Calculations on a stack of two antiparallel SnSe$_{2}$ monolayers slipping from the AbC AcB to the AbC BaC stacking sequence (sites lettered from the bottom, anions in capitals) with optB86b-vdW (remark: not checked against measurements; sensitive to the choice of valence shells) yield a shear domain wall energy (Frenkel-Kontorova model) of 0.804 eV/nm, a tensile domain wall energy (Frenkel-Kontorova model) of 1.303 eV/nm and a domain wall (DW) width (tensile type, Frenkel-Kontorova estimate) of 4.92 nm.

With HSE, we obtain for extra O atom at an interstitial site near the amorphous HfO$_{2}$/amorphous InGaZnO$_{4}$ interface (1.4 Å into the amorphous InGaZnO4 from interface 1, bonded to 1 O at charge +2, bonded to 1 Ga + 3 Zn at charge -2) (remark: one site in one model; a metastable level; the glass itself may hold the carrier; includes a wider rearrangement of the stack; the defect moves or rebonds away from this site; not converged with the cell's size; this method missed its lab check; includes rebonding) a ΔQ = (Σ m$_{i}$ ΔR_i²)^½ between charge states +2 and +1 of 20.9 amu^½ Å.

With ωB97M-V//ωB97X-D3(BJ), we obtain for gaseous Rh(cod)⁻ (anion of: (1,5-cyclooctadiene)rhodium) (remark: a ground state's spin is unsure) a spin multiplicity of the lowest electronic state of 1.

Calculations on gas-phase abstraction from SiCl(CH$_{3}$)$_{3}$ by atomic hydrogen to form Si(CH$_{3}$)$_{3}$ and HCl with PW6B95-D3(BJ)//ωB97X-D3(BJ) yield a ΔH$_{rxn}$ at 298 K of 61.4 kJ/mol.

Calculations on the band of the Si-H stretch of SiH bonded to three Si (5 modes per cell) at the reacting site before the step Si-H* + MoCl5 → Si-MoCl4* + HCl on Si(100)-(2×1), with one H on each dimer atom (1.2 nm² cell) with r²SCAN+rVV10 yield an intensity-weighted band center in the harmonic approximation of 2157 cm⁻¹, an anharmonic frequency (Morse estimate) of 2076 cm⁻¹ and a harmonic wavenumber after deuteration (H → D) of 1552 cm⁻¹.

Calculations on the gas-phase dissociative electron attachment e⁻ + TeMe(SMe) → TeMe + SMe⁻ with PBE0-D3(BJ)//ωB97X-D3(BJ) (remark: not checked against measurements) yield a reaction threshold energy from thermochemistry at 0 K of 0.46 eV.

With transition-state theory on optB88-vdW//r²SCAN+rVV10, we obtain for the reaction HfCp(OMe)3 → C8H13HfO3* + H* (by C-H scission; HfCp(OMe)3 = (cyclopentadienyl)trimethoxohafnium) at a full inhibitor layer of acetylacetone (enol) (bound by Hacac → C5H7O2* + ½ H2; 2.5 per nm²), less one molecule per cell, on Ru(0001) (clean surface) (1.57 nm² cell, gas at 10 Pa) (remark: not checked against measurements; an unconfirmed saddle; assumes that the H is carried off; other bonds change too; with estimated vibrations) a log10 of the site-normalized net reaction rate in s⁻¹ at 150 °C, with competing channels neglected of -0.9, a log10 of the site-normalized net reaction rate in s⁻¹ at 250 °C, with competing channels neglected of -1.9 and a log10 of the site-normalized net reaction rate in s⁻¹ at 350 °C, with competing channels neglected of -2.6.

Calculations on a Se vacancy near the interface of h-BN on monolayer WSe2 (1.6 Å into the monolayer WSe2 from interface 2, at a site bonded to 3 W) with TASK (remark: one site in one model; one charge is only metastable; includes a wider rearrangement of the stack; not converged with the cell's size; the same calculation in HSE06 missed its lab check) yield an E(-1/-2) − E$_{v}$, 1L-WSe$_{2}$ of 1.97 eV.

With r²SCAN+rVV10, we obtain for the reaction SiH2(g) + H* → SiH3* (insertion in a surface bond) at a surface Si atom at a step's edge on H-saturated 4H-SiC(000$\bar{1}$) with single-bilayer steps (2.62 nm² cell) (remark: a structure isn't fully relaxed) a ΔZPE of the transition state relative to the separated reactants of 0.07 eV, a ZPE contribution to the adsorption energy of the precursor state before reaction of 0.10 eV and a zero-point vibrational contribution to the energy of reaction, with the separated reactants as the zero of energy and the product as the final state of 0.14 eV.

Calculations on the reaction SiMe3(NMe2) → SiMe3* + NMe2* (with further changes of bonds; SiMe3(NMe2) = (dimethylamino)trimethylsilane) on Cu$_{2}$O(100) with 5.6 bridging OH per 100 Å² (model for the native oxide on copper) (1.43 nm² cell, gas at 10 Pa) with transition-state theory on optB88-vdW//r²SCAN+rVV10 (remark: r2SCAN+rVV10 missed its lab check on sticking probabilities; with estimated vibrations) yield a log10 of the surface reaction rate constant relative to the adsorbed state, k in s⁻¹, T = 250 °C of -3.7.

Calculations on an O atom (bonded to 2 In and 2 Ga; 3.09 Å from the defect) at interstitial H (charge -1; as H on metal; nearest metals In at 1.8 Å, Ga at 2.1 Å, In at 2.3 Å, Ga at 3.3 Å and In at 3.4 Å) in a-InGaO (In:Ga = 1:1) with r²SCAN (remark: such values missed their lab check; a learned potential made the glass; usually not the lowest form at this charge) yield a ¹⁷O NMR quadrupolar coupling parameter C_Q of -1.56 MHz and a quadrupolar asymmetry parameter η$_{Q}$ of 0.52.

With r²SCAN+rVV10 on rev-vdW-DF2 geometries, we obtain for an ordered monolayer of the thiol C6H5F9S (R-SH → RS* + ½ H2, R = 1H,1H,2H,2H-perfluorohexyl) on adsorbate-free Mo(110) surface (remark: this kind of calculation missed its lab check) a grafting density σ with minimum energy per molecule (σ = 2.38, 2.86 or 3.58) of 2.38 molecules/nm².